Calculated properties

- Ru₃Lu₂Si₅ (space group Ibam, orthorhombic), at the lattice parameters of Lu₂Co₃Si₅: DFT (r2SCAN) average DOS within approximately ±0.4 eV of the Fermi level 0.279 states/eV per atom
- Sc₂LuLaO₆ (space group P4/mmm, tetragonal): MACE-MPA-0 (machine-learned potential) E_f -3.3 eV per atom
- Al2B4N3Sb3 (space group Amm2): rev-vdW-DF2 (remark: doubtful: it relaxed to a cell whose proportions differ from the given one's by over 8%) atomic volume 16 Å³/atom
- C₂Si (space group P3m1, trigonal): PET-OMat-S (machine-learned potential) lowest ω_opt(Γ) (< 0 if imaginary) 226.1 cm^-1
- Mg₄S₃Te (space group P3m1, trigonal): MACE-MPA-0 (machine-learned potential) lowest ω_opt(Γ) (< 0 if imaginary) 38.94 cm^-1
- AlGaO₃ (space group R3c, rhombohedral), 10 GPa: DFT-PBEsol change in cell volume -3.945 %
- Cu₅Li (space group P6/mmm, hexagonal): DFT (r2SCAN) average DOS within approximately ±0.2 eV of the Fermi level 0.284 states/eV per atom
- HgCs₂F₄ (space group I4/mmm, tetragonal), (001) in-plane biaxial strain of +1.5%: DFT (LDA) energy relative to the unstrained structure 1.666 meV per atom, direction-averaged in-plane stress σ_ip (positive for tension) 0.812 GPa